Calculated properties

[rev-vdW-DF2] clean iridium (111) surface, ordered monolayer of the carboxylic acid C9H18O2 (R-COOH → RCOO* + ½ H2, R = octyl), 3.93 molecules per nm², 1 per cell (remark: not checked against measurements): φ (uncoated substrate) = 5.78 eV